the aqueous cleavage of the Si-H bond of SiH(CH3)2-H (a cluster model of hydrogen-rich SiC or SiCO) by F⁻, 3 further explicit waters, etchant at 1 mol/L, associative path
functional: ωB97M-V/SMD//B3LYP-D4
remark: this method missed its lab check
gas-phase electronic part of the Gibbs energy barrier at 25 °C: 35.5 kJ/mol
continuum solvation part of the Gibbs energy barrier at 25 °C: 22.9 kJ/mol
zero-point part of the Gibbs energy barrier at 25 °C: -9.4 kJ/mol
thermal enthalpy part of the Gibbs energy barrier at 25 °C: -1.5 kJ/mol
entropic (-TΔS) part of the Gibbs energy barrier at 25 °C: 53.4 kJ/mol

aqueous HF attack on the Sn-O bond joining Sn(OH)3 and OZn(OH)(H2O)2 in a cluster model of an In/Ga/Zn/Sn oxide like IGZO or ITO, 3 additional explicit water molecules, 1 M etchant, pathway in which the metal first binds the incoming group
functional: ωB97M-V/SMD//B3LYP-D4
remark: this method missed its lab check; the metal has fewer neighbors than in many solids, so may react far more easily than its film; the metal may hold too few waters; ωB97M-V's barriers on metals are below measured ones; forms with a further bridge, which can be much lower, were left out
gas-phase electronic part of the Gibbs energy barrier at 25 °C: 12.4 kJ/mol
continuum solvation part of the Gibbs energy barrier at 25 °C: 49.5 kJ/mol
zero-point part of the Gibbs energy barrier at 25 °C: 0.9 kJ/mol
thermal enthalpy part of the Gibbs energy barrier at 25 °C: -1.1 kJ/mol
entropic (-TΔS) part of the Gibbs energy barrier at 25 °C: 0.2 kJ/mol

aqueous hydrolysis of the germanium model compound GeH2(GeH3)-GeH3 at the Ge-Ge bond, pure water, 2 explicit water molecules added, direct reaction, no adduct formed
functional: ωB97M-V/SMD//B3LYP-D4
remark: this method missed its lab check; ωB97M-V's barriers for Ge and SiGe are far above those from measured etch rates
gas-phase electronic part of the Gibbs energy barrier at 25 °C: 233.2 kJ/mol
continuum solvation part of the Gibbs energy barrier at 25 °C: -92.4 kJ/mol
zero-point part of the Gibbs energy barrier at 25 °C: -6.8 kJ/mol
thermal enthalpy part of the Gibbs energy barrier at 25 °C: -1.5 kJ/mol
entropic (-TΔS) part of the Gibbs energy barrier at 25 °C: 43.0 kJ/mol

aqueous cleavage of the Si-H bond of Si-H at a corner of a ten-atom cage cut from silicon and capped with H, as on a (111) face (a cluster model of silicon) by NH2O⁻, explicit solvation by 3 further H2O, 1 mol dm⁻³ etchant, by an associative mechanism
functional: ωB97M-V/SMD//B3LYP-D4
remark: this method missed its lab check
gas-phase electronic part of the Gibbs energy barrier at 25 °C: -8.5 kJ/mol
continuum solvation part of the Gibbs energy barrier at 25 °C: 58.7 kJ/mol
zero-point part of the Gibbs energy barrier at 25 °C: -2.5 kJ/mol
thermal enthalpy part of the Gibbs energy barrier at 25 °C: 1.4 kJ/mol
entropic (-TΔS) part of the Gibbs energy barrier at 25 °C: 53.0 kJ/mol

aqueous-phase scission of the gallium–nitrogen bond in GaF2(H2O)-NHGa(OH)2(H2O) (a molecular model for GaN) by H3PO4, 3 additional explicit water molecules, 1 M etchant, pathway in which the metal first binds the incoming group
functional: ωB97M-V/SMD//B3LYP-D4
remark: this method missed its lab check; the metal has fewer neighbors than in many solids, so may react far more easily than its film; the metal may hold too few waters; ωB97M-V's barriers on metals are below measured ones; forms with a further bridge, which can be much lower, were left out
gas-phase electronic part of the Gibbs energy barrier at 25 °C: 62.4 kJ/mol
continuum solvation part of the Gibbs energy barrier at 25 °C: 11.4 kJ/mol
zero-point part of the Gibbs energy barrier at 25 °C: -3.8 kJ/mol
thermal enthalpy part of the Gibbs energy barrier at 25 °C: -1.6 kJ/mol
entropic (-TΔS) part of the Gibbs energy barrier at 25 °C: 1.9 kJ/mol

Si–H bond cleavage in the silicon cluster model SiH(SiH3)2-H by OH⁻ in aqueous solution, explicit solvation by 2 further H2O, 1 mol dm⁻³ etchant, by an associative mechanism
functional: ωB97M-V/SMD//B3LYP-D4
remark: this method missed its lab check; rough, as its top isn't a saddle
gas-phase electronic part of the Gibbs energy barrier at 25 °C: -81.1 kJ/mol
continuum solvation part of the Gibbs energy barrier at 25 °C: 85.6 kJ/mol
zero-point part of the Gibbs energy barrier at 25 °C: 0.5 kJ/mol
thermal enthalpy part of the Gibbs energy barrier at 25 °C: -0.4 kJ/mol

the aqueous cleavage of the Si-H bond of Si(SiH3)3-H (a cluster model of silicon) by F⁻, 6 further explicit waters, etchant at 1 mol/L, associative path
functional: ωB97M-V/SMD//B3LYP-D4
remark: this method missed its lab check
gas-phase electronic part of the Gibbs energy barrier at 25 °C: 41.3 kJ/mol
continuum solvation part of the Gibbs energy barrier at 25 °C: 30.6 kJ/mol
zero-point part of the Gibbs energy barrier at 25 °C: -3.6 kJ/mol
thermal enthalpy part of the Gibbs energy barrier at 25 °C: 2.4 kJ/mol
entropic (-TΔS) part of the Gibbs energy barrier at 25 °C: 46.7 kJ/mol

hydrolytic cleavage of the silicon–oxygen bond of the low-k organosilicate model compound Si(CH3)(OH)2-OSiH3 by H3O⁺ in aqueous acid, explicit solvation by 4 further H2O, 1 mol dm⁻³ etchant, by an associative mechanism
functional: ωB97M-V/SMD//B3LYP-D4
remark: this method missed its lab check; probably too high, as the hydronium must stay beside the bond
gas-phase electronic part of the Gibbs energy barrier at 25 °C: -17.7 kJ/mol
continuum solvation part of the Gibbs energy barrier at 25 °C: 38.8 kJ/mol
zero-point part of the Gibbs energy barrier at 25 °C: 4.5 kJ/mol
thermal enthalpy part of the Gibbs energy barrier at 25 °C: -4.1 kJ/mol
entropic (-TΔS) part of the Gibbs energy barrier at 25 °C: 61.7 kJ/mol

cleavage of the Si–N bond in the silicon nitride model cluster Si(NHSiH3)2(NH2)-NH2 by aqueous HF2⁻ in the presence of NH4⁺, 3 additional explicit water molecules, 1 M preassociated etchant, associative pathway
functional: ωB97M-V/SMD//B3LYP-D4
remark: this method missed its lab check; ωB97M-V's Si-N barriers are far below those from measured etch rates
gas-phase electronic part of the Gibbs energy barrier at 25 °C: 38.9 kJ/mol
continuum solvation part of the Gibbs energy barrier at 25 °C: -6.1 kJ/mol
zero-point part of the Gibbs energy barrier at 25 °C: -7.3 kJ/mol
thermal enthalpy part of the Gibbs energy barrier at 25 °C: 0.7 kJ/mol
entropic (-TΔS) part of the Gibbs energy barrier at 25 °C: -1.2 kJ/mol

aqueous cleavage of the Si-Si bond of Si(OH)3-SiH2CH3 (a cluster model of carbon-doped silicon) by HF2⁻, explicit solvation by 3 further H2O, 1 mol dm⁻³ etchant, by an associative mechanism
functional: ωB97M-V/SMD//B3LYP-D4
remark: this method missed its lab check
gas-phase electronic part of the Gibbs energy barrier at 25 °C: -95.6 kJ/mol
continuum solvation part of the Gibbs energy barrier at 25 °C: 114.7 kJ/mol
zero-point part of the Gibbs energy barrier at 25 °C: 10.8 kJ/mol
thermal enthalpy part of the Gibbs energy barrier at 25 °C: -1.8 kJ/mol
entropic (-TΔS) part of the Gibbs energy barrier at 25 °C: 56.7 kJ/mol

combined attack of HF and H3O⁺ on a WO2(OH)-OWO2OH cluster representing WO3 with W–O bond rupture in aqueous medium, pathway with the new ligand coordinating to the metal first, 3 additional explicit waters, preformed etchant complex at 1 mol/L
functional: ωB97M-V/SMD//B3LYP-D4
remark: this method missed its lab check; rough, as its top isn't a saddle; the metal has fewer neighbors than in many solids, so may react far more easily than its film; the metal may hold too few waters; ωB97M-V's barriers on metals are below measured ones; forms with a further bridge, which can be much lower, were left out
gas-phase electronic part of the Gibbs energy barrier at 25 °C: 65.2 kJ/mol
continuum solvation part of the Gibbs energy barrier at 25 °C: -11.2 kJ/mol
zero-point part of the Gibbs energy barrier at 25 °C: -3.4 kJ/mol
thermal enthalpy part of the Gibbs energy barrier at 25 °C: -0.5 kJ/mol
entropic (-TΔS) part of the Gibbs energy barrier at 25 °C: -0.7 kJ/mol

splitting of the Ti–N bond of TiF3-NHTi(OH)3 (a molecular model of the oxidised surface of titanium nitride) on reaction with H3PO4 in water, 3 additional explicit water molecules, 1 M etchant, pathway in which the metal first binds the incoming group
functional: ωB97M-V/SMD//B3LYP-D4
remark: this method missed its lab check; rough, as its top isn't a saddle; the metal has fewer neighbors than in many solids, so may react far more easily than its film; the metal may hold too few waters; ωB97M-V's barriers on metals are below measured ones; forms with a further bridge, which can be much lower, were left out
gas-phase electronic part of the Gibbs energy barrier at 25 °C: 5.4 kJ/mol
continuum solvation part of the Gibbs energy barrier at 25 °C: 48.4 kJ/mol
zero-point part of the Gibbs energy barrier at 25 °C: -13.1 kJ/mol
thermal enthalpy part of the Gibbs energy barrier at 25 °C: 4.2 kJ/mol
entropic (-TΔS) part of the Gibbs energy barrier at 25 °C: -9.5 kJ/mol

HOCl-mediated oxidation of the silicon model compound SiH(SiH3)2–H at the Si–H bond in aqueous solution, 3 additional explicit water molecules, 1 M etchant, single-step oxidation
functional: ωB97M-V/SMD//B3LYP-D4
remark: this method missed its lab check; only the oxidant's O transfer was searched, and its Cl transfer may be much faster
gas-phase electronic part of the Gibbs energy barrier at 25 °C: 143.0 kJ/mol
continuum solvation part of the Gibbs energy barrier at 25 °C: -47.3 kJ/mol
zero-point part of the Gibbs energy barrier at 25 °C: -2.7 kJ/mol
thermal enthalpy part of the Gibbs energy barrier at 25 °C: 2.1 kJ/mol

Si–H oxidation reaction of SiH2(OH)-H with the HO2⁻ ion in aqueous solution, 3 additional explicit water molecules, 1 M etchant, stepwise oxidation
functional: ωB97M-V/SMD//B3LYP-D4
remark: this method missed its lab check
gas-phase electronic part of the Gibbs energy barrier at 25 °C: 71.4 kJ/mol
continuum solvation part of the Gibbs energy barrier at 25 °C: -5.9 kJ/mol
zero-point part of the Gibbs energy barrier at 25 °C: -5.3 kJ/mol
thermal enthalpy part of the Gibbs energy barrier at 25 °C: -1.6 kJ/mol
entropic (-TΔS) part of the Gibbs energy barrier at 25 °C: 4.9 kJ/mol

attack by two HF(aq) on the SiN_x model cluster Si(OH)2F-NHSiH3 with rupture of the Si–N bond, 3 additional explicit water molecules, 1 M preassociated etchant, associative pathway
functional: ωB97M-V/SMD//B3LYP-D4
remark: this method missed its lab check; ωB97M-V's Si-N barriers are far below those from measured etch rates
gas-phase electronic part of the Gibbs energy barrier at 25 °C: -24.0 kJ/mol
continuum solvation part of the Gibbs energy barrier at 25 °C: -7.6 kJ/mol
zero-point part of the Gibbs energy barrier at 25 °C: 15.7 kJ/mol
thermal enthalpy part of the Gibbs energy barrier at 25 °C: -0.7 kJ/mol
entropic (-TΔS) part of the Gibbs energy barrier at 25 °C: 56.4 kJ/mol

hydrolytic cleavage of the titanium–oxygen bond of the TiO2 model compound Ti(OH)3-OTi(OH)3 by H2O in an aqueous medium, pure-water hydrolysis, 3 explicit water molecules added
functional: ωB97M-V/SMD//B3LYP-D4
remark: this method missed its lab check; the metal has fewer neighbors than in many solids, so may react far more easily than its film; the metal may hold too few waters; ωB97M-V's barriers on metals are below measured ones; forms with a further bridge, which can be much lower, were left out
gas-phase electronic part of the Gibbs energy barrier at 25 °C: 59.9 kJ/mol
continuum solvation part of the Gibbs energy barrier at 25 °C: -26.8 kJ/mol
zero-point part of the Gibbs energy barrier at 25 °C: 5.3 kJ/mol
entropic (-TΔS) part of the Gibbs energy barrier at 25 °C: 8.0 kJ/mol

aqueous cleavage of the B-O bond of [B(OH)F2-OSiH3]⁻ (a cluster model of borosilicate glass) by HF with H3O⁺, cluster + 3 explicit waters, 1 mol dm⁻³ etchant as a preassociated complex, dissociative
functional: ωB97M-V/SMD//B3LYP-D4
remark: this method missed its lab check
gas-phase electronic part of the Gibbs energy barrier at 25 °C: 19.7 kJ/mol
continuum solvation part of the Gibbs energy barrier at 25 °C: 30.9 kJ/mol
zero-point part of the Gibbs energy barrier at 25 °C: -0.1 kJ/mol
thermal enthalpy part of the Gibbs energy barrier at 25 °C: 0.1 kJ/mol
entropic (-TΔS) part of the Gibbs energy barrier at 25 °C: 0.0 kJ/mol

aqueous cleavage of the Si-O bond of Si(OH)3-OPO(OH)2 (a cluster model of phosphosilicate glass) by HF with H3PO4, 3 additional explicit water molecules, 1 M preassociated etchant, associative pathway
functional: ωB97M-V/SMD//B3LYP-D4
remark: this method missed its lab check
gas-phase electronic part of the Gibbs energy barrier at 25 °C: 35.4 kJ/mol
continuum solvation part of the Gibbs energy barrier at 25 °C: 2.1 kJ/mol
zero-point part of the Gibbs energy barrier at 25 °C: 1.7 kJ/mol
thermal enthalpy part of the Gibbs energy barrier at 25 °C: -4.4 kJ/mol
entropic (-TΔS) part of the Gibbs energy barrier at 25 °C: 8.6 kJ/mol

aqueous cleavage of the Si-O bond of Si(OH)-O at a corner of the cube Si8O12, whose other corners bear H (a cluster model of SiO2) by HF with H3O⁺, 3 additional explicit water molecules, 1 M preassociated etchant, associative pathway
functional: ωB97M-V/SMD//B3LYP-D4
remark: this method missed its lab check
gas-phase electronic part of the Gibbs energy barrier at 25 °C: 22.4 kJ/mol
continuum solvation part of the Gibbs energy barrier at 25 °C: -23.9 kJ/mol
zero-point part of the Gibbs energy barrier at 25 °C: 14.2 kJ/mol
thermal enthalpy part of the Gibbs energy barrier at 25 °C: -0.7 kJ/mol
entropic (-TΔS) part of the Gibbs energy barrier at 25 °C: 59.5 kJ/mol

aqueous H2O2 with HF oxidizing the Ge-Ge bond of the germanium model cluster Ge(OH)3-GeH3, extra explicit H2O: 3, etchant: 1 M and preassociated, oxidation: multistep
functional: ωB97M-V/SMD//B3LYP-D4
remark: this method missed its lab check; B3LYP-D4 and ωB97M-V disagree, so the saddle may be misplaced; ωB97M-V's barriers for Ge and SiGe are far above those from measured etch rates
gas-phase electronic part of the Gibbs energy barrier at 25 °C: 22.6 kJ/mol
continuum solvation part of the Gibbs energy barrier at 25 °C: 50.8 kJ/mol
zero-point part of the Gibbs energy barrier at 25 °C: -0.3 kJ/mol
thermal enthalpy part of the Gibbs energy barrier at 25 °C: 0.9 kJ/mol
entropic (-TΔS) part of the Gibbs energy barrier at 25 °C: 51.7 kJ/mol

aqueous-phase scission of the gallium–arsenic bond in Ga(OH)2(H2O)-AsH2 (a molecular model for GaAs) by HF, 6 additional explicit water molecules, 1 M etchant, pathway in which the metal first binds the incoming group
functional: ωB97M-V/SMD//B3LYP-D4
remark: this method missed its lab check; the metal has fewer neighbors than in many solids, so may react far more easily than its film; the metal may hold too few waters; ωB97M-V's barriers on metals are below measured ones
gas-phase electronic part of the Gibbs energy barrier at 25 °C: 112.6 kJ/mol
continuum solvation part of the Gibbs energy barrier at 25 °C: -25.9 kJ/mol
zero-point part of the Gibbs energy barrier at 25 °C: -13.9 kJ/mol
thermal enthalpy part of the Gibbs energy barrier at 25 °C: -0.6 kJ/mol
entropic (-TΔS) part of the Gibbs energy barrier at 25 °C: 2.2 kJ/mol

H3PO4 attack on the Si-O bond of Si(OH)2-O in the Si(OH)2O(SiH2O)3 ring, a cluster model of SiO2, in water with H3O⁺ present, 3 additional explicit water molecules, 1 M preassociated etchant, associative pathway
functional: ωB97M-V/SMD//B3LYP-D4
remark: this method missed its lab check
gas-phase electronic part of the Gibbs energy barrier at 25 °C: -34.4 kJ/mol
continuum solvation part of the Gibbs energy barrier at 25 °C: 29.6 kJ/mol
zero-point part of the Gibbs energy barrier at 25 °C: 7.4 kJ/mol
thermal enthalpy part of the Gibbs energy barrier at 25 °C: -4.5 kJ/mol
entropic (-TΔS) part of the Gibbs energy barrier at 25 °C: 71.9 kJ/mol

the aqueous cleavage of the Si-O bond of Si(OH)2F-OSiH3 (a cluster model of SiO2) by F⁻, no further explicit waters, etchant at 1 mol/L, associative path
functional: ωB97M-V/SMD//B3LYP-D4
remark: this method missed its lab check; with so few waters the barrier may be far off
gas-phase electronic part of the Gibbs energy barrier at 25 °C: 28.9 kJ/mol
continuum solvation part of the Gibbs energy barrier at 25 °C: 48.2 kJ/mol
zero-point part of the Gibbs energy barrier at 25 °C: -5.3 kJ/mol
thermal enthalpy part of the Gibbs energy barrier at 25 °C: -0.3 kJ/mol
entropic (-TΔS) part of the Gibbs energy barrier at 25 °C: -1.0 kJ/mol

OH⁻-mediated Si–N bond breaking in the Si(OH)3-NHSiH3 cluster model of silicon nitride in water, explicit solvation by 2 further H2O, 1 mol dm⁻³ etchant, by an associative mechanism
functional: ωB97M-V/SMD//B3LYP-D4
remark: this method missed its lab check; ωB97M-V's Si-N barriers are far below those from measured etch rates
gas-phase electronic part of the Gibbs energy barrier at 25 °C: 40.3 kJ/mol
continuum solvation part of the Gibbs energy barrier at 25 °C: 11.1 kJ/mol
zero-point part of the Gibbs energy barrier at 25 °C: -4.5 kJ/mol
thermal enthalpy part of the Gibbs energy barrier at 25 °C: -5.1 kJ/mol
entropic (-TΔS) part of the Gibbs energy barrier at 25 °C: 11.7 kJ/mol